crystal	symmetry	case	method	remark	result
MgZnO2	Pmc21, no. 26	point defect Au_Mg, ordered alloy, at the chemical-potential limit that minimizes the defect formation energy, μ_Au = 0 eV and μ_Mg = -4.85 eV referenced to the elements	r²SCAN with HSE06 band edges	the host itself is unstable; the chemical potentials are unsure; the defect may not keep this charge in a larger cell; an unsure finite-size correction; not checked against measurements	formation energy with Fermi level at valence band top (charge +3) 1.41 eV
clean α-Al2O3(0001) surface	-	reaction WF5* → WF4* + F* (further dissociation; following WF6 → WF5* + F*; the grafted W is bonded to three O of the surface), 1.37 nm² surface cell	RPBE//r²SCAN+rVV10	not checked against measurements; the starting surface has a lower form	reaction energy -0.70 eV; reaction energy (to the product, at the best site found) -1.54 eV
cleavage of ZrF2* into ZrF* + F* on a D0₂₃ ZrAl3(110) slab terminated by Al	-	-	optB88-vdW//rev-vdW-DF2	this method puts whole depositions too far uphill	reaction energy (each species adsorbed separately) 0.15 eV
amorphous ternary oxide containing gallium and zinc in a mole ratio of 5 to 1	-	Ga atom (neighbours O at 1.81, 1.84 and 1.86 Å; nearest metal Ga at 2.73 Å; 1.86 Å from the defect) with the most spin in its sphere at an O vacancy with one H 2.2 Å away (charge 0; as H on metal; the missing O was bonded to 2 Ga and 1 Zn; the metals nearest to the vacant site are Ga at 1.8 Å, Ga at 2.0 Å, Zn at 2.4 Å, Ga at 3.1 Å and Ga at 3.1 Å)	HSE06 on r²SCAN geometries	not checked against measurements; a learned potential made the glass; this method's Ga and In couplings were 30 to 70% too small in two measured radicals; the isotropic part lacks core polarization; this form is never the stable one in HSE06	isotropic ⁶⁹Ga hyperfine coupling 972 MHz; principal ⁶⁹Ga hyperfine value (smallest in size) 905 MHz; principal ⁶⁹Ga hyperfine value (middle in size) 909 MHz; principal ⁶⁹Ga hyperfine value (largest in size) 1101 MHz
diamond cubic Si	-	point defect Ag_Si, charge +1, spin 1, about Cs symmetry, nucleus: Si with 3 Si at 2.33 to 2.35 Å and 1 Ag at 2.49 Å, with the most spin	r²SCAN on HSE06 geometries	the ground state is unsure; the isotropic part lacks core polarization	isotropic ²⁹Si hyperfine coupling a -54.2 MHz; axial ²⁹Si hyperfine coupling b (A∥ = a + 2b) -18.4 MHz
BF3* → BF2* + F* on Pt(111)	-	-	harmonic transition-state theory on rev-vdW-DF2	this method missed its lab check on barriers	log10 of the forward rate constant in s⁻¹ (200 °C) -2.9; log10 of the forward rate constant in s⁻¹ (300 °C) -0.4; log10 of the forward rate constant in s⁻¹ (400 °C) 1.3; log10 of the backward rate constant in s⁻¹ (300 °C, per site at unit coverages) 11.1; log10 of the reaction probability per collision from the gas (300 °C) -13.4
HfN	Fm-3m, no. 225	point defect In_N, chemical potentials bounded by the elemental phases or spontaneous vacancy formation, competing compounds not considered	optB86b-vdW on r²SCAN geometries	not checked against measurements	solution energy (Hf-rich, In from bulk In) 7.57 eV; solution energy (N-rich, In from bulk In) 9.23 eV
the reaction CH3CH2I* → CH3CHI* + H* on Ir(111) precovered with 2.9 PF3 per nm²	-	1.03 nm² cell	RPBE//rev-vdW-DF2	not checked against measurements; an adsorbed state may be short-lived	reaction energy (each species adsorbed separately) 0.83 eV
Pt2Al3	P-3m1, no. 164	free-standing [0001] nanowire (d = 0.81 nm), 17 atoms per unit cell, composition Al10Pt7	DFT (r2SCAN)	-	share of the bulk's bonds lost in the ideal cut (bonds of up to 3.09 Å) 31 %; share of undercoordinated atoms in the ideal cut 82 %
OsSi	Pm-3m, no. 221	free-standing [100] nanowire (d = 1.52 nm), 42 atoms per unit cell, composition Os21Si21	DFT (r2SCAN)	-	density of states at the Fermi level 0.402 states/(eV atom)
ferroelectric o-phase (Pca21) ZrO2 (001) layer between two grounded Ti-terminated TiN (111) contacts	-	8 cation planes thick, rock-salt TiN strained to fit the film, abrupt single-domain model, polarization counted from cubic fluorite, with 1 O added for each outermost cation at its top interface	spin-polarized r²SCAN+rVV10 on geometries relaxed without spin	not checked against measurements	energy difference between the polarities (polarized up minus down) -0.33 J/m²
adsorbate-free Mo(110)	-	surface Mo atom (bonded to 10 Mo, and to Ru of the adsorbate; 0.1 Å above the adsorbate-free surface's top heavy atom; one of 3 alike) beside intact adsorbed Ru(EtCp)2, areal coverage of 0.89 per square nanometer	r²SCAN ΔSCF on r²SCAN+rVV10 geometries	its lab check passed, but had no case like this; partly dissociated, with a bond stretched by over 18%	core-level Mo 3d5/2 binding energy (from the Fermi level, calibrated to one measured line) 227.74 eV; core-level Mo 3d5/2 binding-energy shift (relative to the substrate's own line) -0.15 eV; initial-state part of the Mo 3d5/2 shift (relative to the substrate's own line) -0.04 eV; final-state (screening) part of the Mo 3d5/2 shift (relative to the substrate's own line) -0.11 eV